Compound  System  Functional  Remark  Result
aqueous hydrolysis step [Ge(HPO₄)(OH)₃]⁻ + H₂O → [Ge(HPO₄)(OH)₄]²⁻ + H⁺  ligand, in any protonation state: phosphate  ωB97M-V/SMD//B3LYP-D4 with 12 explicit outer waters  this method missed its lab check; the method's mean absolute error on like measurements is 1.6 log units  acid ionization constant (pK_a) at 25 °C 5.5; standard Gibbs free energy of reaction at 25 °C 31.2 kJ mol⁻¹
reaction [WO₂(C₂O₄)(OH)(H₂O)]⁻(aq) ⇌ [WO₂(C₂O₄)(OH)₂]²⁻(aq) + H⁺(aq)  ligand, in any protonation state: oxalate  r2SCAN-D4/SMD//B3LYP-D4 with 12 explicit outer waters  the same calculation in ωB97M-V/SMD missed its lab check; the method's mean absolute error on like measurements is 2.6 log units; a structure keeps a stray imaginary mode  acid ionization constant (pK_a) at 25 °C 2.2
acid ionization [WO₂F(OH)(H₂O)₂](aq) ⇌ H⁺(aq) + [WO₂F(OH)₂(H₂O)]⁻(aq)  -  ωB97M-V/C-PCM//B3LYP-D4 with no outer waters and a literature proton hydration energy  the same calculation in ωB97M-V/SMD missed its lab check  acid ionization constant (pK_a) at 25 °C -0.2
aqueous-phase conversion of [Ru(C₆H₆O₇)(H₂O)₄]⁺ to [Ru(C₆H₅O₇)(H₂O)₃] with release of H₂O and H⁺  ligand, in any protonation state: citrate  r2SCAN-D4/SMD//B3LYP-D4 with 12 explicit outer waters  the same calculation in ωB97M-V/SMD missed its lab check; the method's mean absolute error on like measurements is 2.6 log units  acid ionization constant (pK_a) at 25 °C -3.0
the aqueous equilibrium [As(H2PO4)(OH)2] ⇌ [As(HPO4)(OH)2]⁻ + H⁺  ligand, in any protonation state: phosphate  ωB97M-V/C-PCM//B3LYP-D4 with no outer waters and a literature proton hydration energy  the same calculation in ωB97M-V/SMD missed its lab check  acid ionization constant (pK_a) at 25 °C -0.5
formation of neutral [RuO(OH)₄] and H⁺ from the [RuO₂(OH)(H₂O)₂]⁺ cation in water  -  LC-ωPBE-D3(BJ)/SMD//B3LYP-D4 with no outer waters and a literature proton hydration energy  the same calculation in ωB97M-V/SMD missed its lab check; the method's mean absolute error on like measurements is 4.1 log units; a closed shell was kept, though an open one is lower  acid ionization constant (pK_a) at 25 °C -9.3
reaction [Ru(NH₂OH)(H₂O)₅]³⁺ ⇌ [Ru(NH₂OH)(OH)(H₂O)₄]²⁺ + H⁺ in aqueous solution  ligand, in any protonation state: hydroxylamine  PBE0-D3(BJ)/SMD//B3LYP-D4 with 12 explicit outer waters  the same calculation in ωB97M-V/SMD missed its lab check; the method's mean absolute error on like measurements is 2.2 log units; a structure keeps a stray imaginary mode  acid ionization constant (pK_a) at 25 °C -1.6
aqueous-phase deprotonation reaction [TiO(C₂H₄O₂)(H₂O)₄]²⁺ → [TiO(C₂H₃O₂)(H₂O)₄]⁺ + H⁺  ligand, in any protonation state: acetate  DLPNO-CCSD(T)/CBS//B3LYP-D4 plus ωB97M-V/SMD solvation with no outer waters and a literature proton hydration energy  the same calculation in ωB97M-V/SMD missed its lab check; the method's mean absolute error on like measurements is 4.4 log units  acid ionization constant (pK_a) at 25 °C -5.8
aqueous-phase reaction VOCl₂(OH)(H₂O)₂ → VO₂Cl₂⁻ + 2 H₂O + H⁺  -  ωB97M-V/SMD//B3LYP-D4 with 12 explicit outer waters plus a DLPNO-CCSD(T) correction found without them  the same calculation in ωB97M-V/SMD missed its lab check; the method's mean absolute error on like measurements is 1.9 log units; a species may have a lower form; a large T1 diagnostic  acid ionization constant (pK_a) at 25 °C -2.2
acid ionization [Co(C₆H₆O₇)(H₂O)₃](aq) ⇌ H⁺(aq) + [Co(C₆H₅O₇)(H₂O)₃]⁻(aq)  ligand, in any protonation state: citrate  PBE0-D3(BJ)/SMD//B3LYP-D4 with 12 explicit outer waters  the same calculation in ωB97M-V/SMD missed its lab check; the method's mean absolute error on like measurements is 2.2 log units  acid ionization constant (pK_a) at 25 °C 3.1
formation of neutral [Co(C₂H₃O₂)(OH)(H₂O)₄] and H⁺ from the [Co(C₂H₃O₂)(H₂O)₅]⁺ cation in water  ligand, in any protonation state: acetate  r2SCAN-D4/SMD//B3LYP-D4 with no outer waters and a literature proton hydration energy  the same calculation in ωB97M-V/SMD missed its lab check; the method's mean absolute error on like measurements is 4.0 log units  acid ionization constant (pK_a) at 25 °C 11.2
acid ionization [Sb(C₆H₄O₂)(OH)(H₂O)](aq) ⇌ H⁺(aq) + [Sb(C₆H₄O₂)(OH)₂]⁻(aq)  ligand, in any protonation state: catecholate  LC-ωPBE-D3(BJ)/SMD//B3LYP-D4 with no outer waters and a literature proton hydration energy  the same calculation in ωB97M-V/SMD missed its lab check; the method's mean absolute error on like measurements is 4.1 log units  acid ionization constant (pK_a) at 25 °C 9.3